Computed values

monoclinic zirconia, Ti_Zr-N_O complex, charge state +3, at the O site coordinated by 3 Zr at 2.05–2.16 Å
functional: r2SCAN
remark: such values missed their lab check
initial-state O 1s core-level shift ΔE_B with respect to the perfect crystal for the atom at 1.5 Å from the defect centre: 2.91 eV
initial-state O 1s core-level shift ΔE_B with respect to the perfect crystal for the atom at 1.9 Å from the defect centre: 2.54 eV
initial-state O 1s core-level shift ΔE_B with respect to the perfect crystal for the atom at 2.2 Å from the defect centre: 0.91 eV
initial-state O 1s core-level shift ΔE_B with respect to the perfect crystal for the atom at 2.5 Å from the defect centre: 0.78 eV
initial-state O 1s core-level shift ΔE_B with respect to the perfect crystal for the atom at 2.9 Å from the defect centre: 0.82 eV
initial-state O 1s BE shift vs. pristine bulk (one atom at 3.2 Å from the defect center, lower-valued of 2 distinct environments there): 0.46 eV

amorphous oxide with a metal composition of In:Ga:Zn = 5:1:3, O atom (bonded to 2 In, 1 Ga and 1 Zn; 3.53 Å from the defect) at interstitial H (charge +1; as a hydroxyl; nearest metals In at 2.5 Å, Ga at 2.5 Å, Zn at 2.9 Å, In at 2.9 Å and In at 3.1 Å)
functional: LAK on r²SCAN geometries
remark: such values missed their lab check; a learned potential made the glass; includes a lasting rearrangement of the glass
nuclear quadrupole coupling constant C_Q of ¹⁷O: -2.87 MHz

HfO₂ (polar orthorhombic Pca2₁) doped with Ca on 6.25% of the cation sublattice and charge-balanced by vacancies on 3.12% of O sites, (111) layer under equibiaxial strain of +2%, one Hf₃₀Ca₂O₆₂ special quasi-random cell, domain-wall-free polarization reversal through the tetragonal phase
functional: r2SCAN
remark: the same calculation in r2SCAN+rVV10 missed its lab check; the tetragonal structure is distorted; real films switch at far lower fields
homogeneous-switching coercive field from the path's steepest slope, forward: 10.0 MV/cm
intrinsic switching field from the maximum slope of the energy path, backward: 5.5 MV/cm

gas-phase ligand exchange Nb((CH3)3CN)(N(CH3)2)3 + AlH(CH3)2 → NbH((CH3)3CN)(N(CH3)2)2 + Al(N(CH3)2)(CH3)2
functional: ωB97X-D3(BJ)
entropy of reaction at 298 K and 1 bar: 16.5 J/(mol K)
zero-point energy correction to the reaction enthalpy: 3.3 kJ/mol

zincite (zinc oxide), P_O, total magnetic moment 1 μB for q = +4 and 0 μB for q = +3
functional: HSE06
remark: it has rearranged away from the named sites; one charge is never the lowest (negative U); the same atoms are lower as another defect; an unsure charge correction
ε(+4/+3) − E_v: 0.84 eV
E_c − ε(+4/+3): 1.71 eV

Sn-for-Si substitution at the (131) twin boundary of C54-TiSi₂, 2.74 at./nm² of solute, a < b < c
functional: PBEsol + Landauer transport
remark: the same calculation in r2SCAN missed its lab check on pure metals' clean boundaries; may not be converged
RA_doped − RA_clean: -0.21 fΩ m²
specific resistance: 1.71 fΩ m²
mean probability of electron backscattering at the interface: 51.6 %
Landauer conductance per unit area: 0.3014 ×10¹⁵ S/m²

gas-phase ion-pair formation e⁻ + Sc(NH2)(NEtMe)2 → Sc(NEtMe)2⁺ (rearranged) + NH2⁻ + e⁻
functional: PBE0-D3(BJ)//ωB97X-D3(BJ)
remark: not checked against measurements
thermodynamic threshold energy at 0 K: 8.46 eV

underdense amorphous InGaZnO₄ of density 5.53 g/cm³, O atom (neighbours In at 2.04 Å (which has 4 O), In at 2.13 Å (5 O), In at 2.16 Å (6 O)), pristine, quenched model 7, 1 eV broadening, energies calibrated against the measured ZnO peak
functional: r²SCAN with a full core hole
remark: such values missed their lab check; a learned potential made the glass
position of the 5th of 6 absorption peaks at the O K edge: 543.3 eV
position of the 6th of 6 absorption peaks at the O K edge: 546.5 eV

anosovite-type tantalum(V) nitride, Mn_Ta, 8f Wyckoff site, 6 N neighbours, mean distance 2.09 Å
functional: DD-RSH-CAM
remark: a charge may not be stable; a further charge may be stable; this method missed its lab check
highest stable defect charge state: 2 e

amorphous In-Ga-Zn oxide (In:Ga:Zn = 3:2:1), In atom (bonded to 6 O; to 5 O without the defect; 2.86 Å from the defect) at interstitial H (charge +1; as a hydroxyl; nearest metals Ga at 2.4 Å, Ga at 2.6 Å, Ga at 2.6 Å, In at 2.6 Å and In at 2.9 Å)
functional: HSE06 on r²SCAN geometries
remark: such values missed their lab check, which had only other elements; a learned potential made the glass
¹¹⁵In quadrupolar coupling constant C_Q: 200 MHz

cobalt (Co) (Fm3̄m), In impurity on the (111) surface, (332) vicinal, no reconstruction, step B (close-packed, triangular microfacet), 11.3 Å terraces, 1 In/7.3 Å of step
functional: r²SCAN+rVV10 on rescaled PBEsol geometries
remark: this method missed its lab check
E_terrace − E_step (total energies at the most stable site of each kind, positive if the step is preferred): 0.38 eV
ΔE_step per unit step length (In, terrace → step): -51 meV/Å
dilute-limit Boltzmann estimate of log10(best step site occupancy/best terrace site occupancy) at 25 °C: 6.5
dilute-limit Boltzmann estimate of log10(best step site occupancy/best terrace site occupancy) at 200 °C: 4.1
dilute-limit Boltzmann estimate of log10(best step site occupancy/best terrace site occupancy) at 400 °C: 2.9

alpha-alumina (R3̄c), La_Al-C_Al complex, defect charge 0, C1 point symmetry
functional: PBEsol at r²SCAN's lattice
mean separation of the defect's carbon atom from 2 neighbouring oxygen atoms: 1.339 Å

a Si vacancy near the interface of pseudomorphic Si0.5Ge0.5 on Si(001), 2.1 Å into the Si0.5Ge0.5 from interface 1, at a site bonded to 1 Ge + 3 Si
functional: HISS
remark: one site in one model; the same calculation in HSE06 missed its lab check
effective correlation energy U (negative for negative-U behavior), charge state -1: 0.42 eV

β-Si₃N₄(0001) covered with NH₂ (6.0 nm⁻²) and NH (6.0 nm⁻²), band of the N-H stretch of weakly hydrogen-bonded NH bonded to two Si (one mode per cell) at the reacting site after the step Ru(dmbd)(CO)3 → Ru(dmbd)(CO)2* + CO (dmbd = 2,3-dimethylbutadiene), supercell cross-section 1.5 nm²
functional: PBEsol
remark: the product may have lower forms
average length of the stretching bonds: 1.031 Å

HCl-modified H-Si(110) (originally one H on each top Si, 0.8 HCl/nm² added), recoil ejection of SiCl from the surface, 1.25 nm² cell, 0 K, initial velocity along the outward normal given to the whole SiCl unit, which is anchored by 3 Si-Si bonds and whose Si sits 2.59 Å below the top atom
functional: PBEsol on r²SCAN geometries
remark: the same calculation in r2SCAN missed its lab check on differences between elements' cohesive energies
frozen-fragment dissociation energy for loss of neutral SiCl: 6.62 eV

bare InAs(110), recoil ejection of As from the surface, kick along the outward normal to the As atom, which has 3 As-In bonds to the surface and is outermost, 1.57 nm² cell at 0 K, one trajectory after a recoil of 6.863 eV
functional: r²SCAN molecular dynamics
potential energy change ΔV at 142.08 fs along the trajectory: 5.04 eV
potential energy change ΔV at 178.83 fs along the trajectory: 5.36 eV

reaction Ir(hfac)(CO)2(g) + 3/4 AlH3(N(CH3)3)(g) → Ir(s) + 3/4 AlH2(hfac)(g) + 1/2 CF3CHO(g) + 3/4 N(CH3)3(g) + 1/8 C2H4(g) + 2 CO(g), hfac: hexafluoroacetylacetonate
functional: ωB97M-V with measured sublimation enthalpies
remark: this method missed its lab check
change in enthalpy on reaction, ΔH, at 298 K: -0.11 eV

molybdenum (Mo) (Im3̄m), ordered alloy with S substituting for 1 of 16 Mo atoms, neutral Mo₁₅S supercell, space group P4mm, uniaxial tension along [100], all other stress components relaxed
functional: RPBE
remark: the cell distorts with no load, and only one orientation of that was followed
tensile Cauchy stress σ at a strain of 1%: 2.71 GPa
tensile Cauchy stress σ at a strain of 2.5%: 6.51 GPa
tensile Cauchy stress σ at a strain of 5%: 11.9 GPa
tensile Cauchy stress σ at a strain of 7.5%: 15.9 GPa
tensile Cauchy stress σ at a strain of 10%: 17.7 GPa
tensile Cauchy stress σ at a strain of 12.5%: 18.2 GPa

NiSi2 (Fm-3m), Cu migration by the vacancy mechanism, on Ni's site, paired with a vacancy of Ni
functional: PBEsol on r²SCAN geometries
remark: not checked against measurements
solute–vacancy binding energy (positive = attractive): 0.11 eV

wurtzite gallium nitride (P6₃mc), Gaᵢ-P_N complex, total magnetic moment 1 μB for q = +2 and 0 μB for q = +1
functional: HSE06
remark: one charge is never the lowest (negative U); such energies were too low in their lab check
vertical emission energy for radiative capture of an electron by the defect in charge state +2: 0.50 eV
vertical electron photoionization energy of the defect in charge state +1: 2.23 eV
vertical emission energy for radiative capture of a hole by the defect in charge state +1: 0.99 eV
vertical absorption energy for exciting a valence band electron to the defect at charge +2: 2.72 eV

α-cristobalite SiO₂(101) surface with 4.9 single silanol groups per nm², band of the umbrella of CH3 bonded to Si (3 modes per cell) at the reacting site after the step O-H* + SiMe3(NMe2) → O-SiMe3* + HNMe2, supercell cross-section 1.6 nm²
functional: PBEsol
remark: such values missed their lab check in r2SCAN+rVV10; the product may have lower forms
harmonic vibrational frequency (intensity-weighted average): 1207 cm⁻¹

ordered Mg₀.₁₂₅Zn₀.₈₇₅Se (F4̄3m), Cᵢ, chemically ordered alloy
functional: G0W0 from r²SCAN + r²SCAN relaxation energies
remark: a lower state may be missing; the host's gap may be too narrow; not converged with the cell's size; not checked against measurements
ε(+2/+1) − E_v: 0.77 eV

oxygen-vacancy–hydrogen complex near the interface of an amorphous ZrO₂ film on amorphous SiO₂, depth in a-ZrO₂ = 0.3 Å, relative to interface 1
functional: HISS
remark: one site in one model; a metastable level in HSE06; the glass itself may hold the carrier; the passivant doesn't stay bonded at the defect; includes a wider rearrangement of the stack; the same calculation in HSE06 missed its lab check
+3/+2 trap level above the valence band edge of amorphous ZrO₂: 5.22 eV

aqueous [Ce(C₄H₅O₆)(H₂O)₆]²⁺ ion, square antiprismatic, doublet, ligand bound by 1 alcohol OH and 1 carboxyl O, protonated at alcohol O, carboxyl O and coordinated alcohol O; ligand, in any protonation state: L-tartrate
functional: B3LYP-D4/C-PCM with no outer waters
max. harmonic vib. freq.: 3838 cm⁻¹